Computed values

Si(100) 2×1 with both atoms of every dimer bearing one H, etch step (*Si)2(*SiH)SiH + HCl(g) → (*Si)(*SiH)SiHCl + *SiH (HCl breaking the Si-Si back bond), 1.18 nm² cell | RPBE//r2SCAN+rVV10 (remark: not checked against measurements) | adsorption energy before reaction (negative if bound): 0.15 eV | reaction energy (from the separated reactants to the product): 0.23 eV
gas-phase reaction ZnEt2(C2H4) → ZnEt2 + C2H4 | r2SCAN-D4//PBE0-D3(BJ) (remark: not checked against measurements; a ligand is only loosely held) | bond dissociation enthalpy at 298 K: 13.1 kJ/mol